DFT results

AgWO4 [P-1], bands: r2scan, kelvin: 600 / r2SCAN+DMFT on the frontier bands at 600 K, paramagnetic / persistent local magnetic moment along one axis in the paramagnetic state (frontier-band DMFT) 1 μB